{"formula": "ScAl3N4", "sg": "Amm2", "xc": "DFT (PBEsol)", "remark": "doubtful: the cell and its end members may not have kept one structure", "energy of mixing ΔE_mix (reference states: AlN and ScN, both in space group P42/mnm) [meV per atom]": 65.92}